DFT results

When a surface Ir atom (bonded to 9 Ir, and to C of the adsorbate; 0.2 Å above the adsorbate-free surface's top heavy atom) beside intact adsorbed COS on clean Ir(111) (adsorbate coverage of 0.98 per nm²) is calculated with r2SCAN on r2SCAN+rVV10 geometries (remark: at best metastable, as a reacted form is lower), the Bader charge on Ir in the ground state is 0.07 e and the Ir Bader charge (core-hole state, incl. hole charge) is -0.09 e.